| compound | symmetry | system | method | remark | result |
|---|---|---|---|---|---|
| monoclinic SnSi2O6 | C2 | uniaxial strain ε = -0.5% along [100] | MACE-MPA-0+D3(BJ) (machine-learned potential) | - | ΔE vs. the undeformed cell 0.055 meV atom⁻¹; stress along the uniaxial loading direction (positive for tension) -0.257 GPa |
| monoclinic Zr2HfGeSi2N8 | Cm | - | HSE06@PBE | - | calculated E_g (direct) 1.971 eV |
| Ge4SSe2Te | Pm | -0.5% biaxial strain in the (001) plane | rev-vdW-DF2 | - | ΔE vs. the undeformed cell 0.426 meV atom⁻¹; average in-plane normal stress (+ tensile, − compressive) -0.474 GPa |
| monoclinic HfPtPd2Ge2 | P2/m | - | GGA-PBE | - | lattice parameter a 6.169 Å; lattice constant b 4.062 Å; c 8.463 Å; calculated density 12.20 g/cc; average nearest-neighbor distance ⟨d_NN⟩ 2.663 Å; lattice angle β of the conventional cell 110.1 deg |
| trigonal Mg2ZnO3 | P-3m1 | ε_biax = +1% in the (0001) plane | GW (G0W0 from PBEsol) | - | calculated E_g (direct) 5.192 eV |
| Sn2GePb | P3m1 | -2% uniaxial strain along [0001] | GGA-PBEsol | - | lattice parameter a 4.521 Å; c 7.352 Å; calculated density 6.600 g/cc; average nearest-neighbor distance ⟨d_NN⟩ 2.736 Å; min. Pb–1NN distance 2.709 Å; distance from lead to the furthest atom in its first coordination sphere 2.825 Å |
| orthorhombic CuInPI | I212121 | shear strain of +3% between the [010] and [001] directions | GGA-PBE | doubtful: the gap is so narrow that the bands may be inverted | electron band mass 0.06 m_0 |
| CdZnW2O8 | P2 | +3% shear strain between [001] and [010] | GGA-PBE | - | calculated bandgap 2.89 eV |